According to rVV10, O2W (space group R3m, no. 160) has a min. optical phonon freq. at Γ (imag. as negative) of 464.4 cm^-1.
At the DFT-HSE06 level, La2Ni2Ga (space group Immm) (remark: doubtful: it includes the strain energy of another functional's geometry) shows a formation energy from the elements of -0.5 eV/atom.
At the rVV10 level, CCl2F2 (space group Fdd2, no. 43) shows a min. optical phonon freq. at Γ (imag. as negative) of 19.49 cm^-1.
According to PET-MAD-S 1.6 (machine-learned potential), CCuTaTi (space group R3m, no. 160) has a formation energy from the elements of -0.4 eV/atom.
At the DFT-PBEsol level, AgGaPd (space group P-6m2, no. 187) shows a formation energy from the elements of -0.3 eV/atom.
At the PET-OMAD-S (machine-learned potential) level, CuIr3 (space group Pmmm, no. 47) shows a bulk elastic modulus of 297 GPa.
According to PET-OMAD-S (machine-learned potential), ordered In0.5Al0.5Sb (space group R3m, no. 160) has a min. optical phonon freq. at Γ (imag. as negative) of 31.58 cm^-1.
At the DFT-r2SCAN level, Ba2O6YZr (space group C2/m, no. 12) shows a calculated energy band gap of 0.0 eV.
According to DFT-PBEsol, Ti2VCu (space group P42/mmc) (on the lattice of Ti2VAu) has a density of states within about 0.2 eV of the Fermi energy of 0.980 states/eV per atom.
According to PET-OMat-S (machine-learned potential), In2Ni (space group P4/mmm, no. 123) has a polycrystalline shear modulus in the Voigt-Reuss-Hill approximation of 30.38 GPa, a polycrystalline Young's modulus (Hill) of 80.16 GPa, a C11 of 125.4 GPa, a C12 of 34.80 GPa, a C13 of 53.05 GPa and a C33 of 136.8 GPa.
At the TM level, Ir2ScZr (space group Fm-3m, no. 225) shows a density of states within about 0.2 eV of the Fermi energy of 0.809 states/eV per atom and a Fermi-surface average of v_F of 4.671 10⁵ m/s.
At the WC level, Fe4GeSi3Y2 (space group Amm2, no. 38) shows a density of states within about 0.2 eV of the Fermi energy of 0.852 states/eV per atom.
At the DFT-PBEsol level, TaNi4Al5 (space group P4/mmm) (remark: without LO-TO splitting) shows a highest optical phonon frequency at Γ of 364 cm^-1.
At the DD-PBE0 level, FrO4Rb2Ta (space group I-42m, no. 121) (ε_biax = +2% in the (001) plane) shows a calculated energy band gap of 6.6 eV.
At the BEEF-vdW level, MoSe4V (space group P-6m2, no. 187) (remark: without LO-TO splitting) shows a highest optical phonon frequency at Γ of 341 cm^-1.
According to DFT-HSE06, BrClCs2I2Mg (space group Immm, no. 71) has a calculated direct gap E_g,dir of 4.400 eV.
At the BEEF-vdW level, AgGaSn (space group Fmmm, no. 69) shows a formation energy from the elements of 0.1 eV/atom.
According to r2SCAN+SOC, AgAu5Sn2 (space group I4/mmm, no. 139) has a formation energy from the elements of 0.0 eV/atom.
According to DFT-r2SCAN, CSi7 (space group Amm2, no. 38) (+1.12% shear, axes [100] and [001]) has an average nearest-neighbor distance ⟨d_NN⟩ of 2.142 Å, a shortest C–X distance (X in the first shell) of 1.995 Å and a longest C–neighbour distance in the first coordination sphere of 2.151 Å.
According to MACE-MPA-0 (machine-learned potential), AgBr2Rb3 (space group I4/mmm, no. 139) has a bulk elastic modulus of 10 GPa.
According to PET-OMat-S (machine-learned potential), ordered TaAs0.25P0.75 (space group Cm, no. 8) has a formation energy from the elements of -0.8 eV/atom.
According to BEEF-vdW, Co3Pd2 (space group I4/mmm, no. 139) has a calculated energy band gap of 0.0 eV.
At the SG4 level, Pb3Si3Sn2 (space group Cmm2, no. 35) shows an average volume per atom of 30 Å3/atom.
According to DFT-HSE06, O8P2SrZr (space group P-3m1, no. 164) has a formation energy from the elements of -2.9 eV/atom.